Computed values

formula, symmetry, method, remark, bulk modulus K [GPa]
CuAu-ordered GaSb0.5As0.5, "P-4m2, no. 115", GGA-PBEsol, -, 60
orthorhombic Mg2Cd3ZnTe6, "C222, no. 21", PET-OMat-S (machine-learned potential), -, 36
rhombohedral In2AlGaO6, "R3, no. 146", GGA-PBEsol, -, 179
RuSeTe, Pmn21, PET-OMAD-S (machine-learned potential), -, 120
hexagonal NbW2MoS8, "P-6m2, no. 187", GFN1-xTB (tight binding), doubtful: it relaxed to a cell whose proportions differ from the given one's by over 8%, 59
Mg4Si3GeN8, P1, PET-OMat-S (machine-learned potential), -, 163
monoclinic Sn7ZnO8, "Cm, no. 8", SevenNet-0+D3(BJ) (machine-learned potential), -, 24
tetragonal ordered Sc0.5Al0.5N, "P4/mmm, no. 123", SevenNet-0 (machine-learned potential), -, 243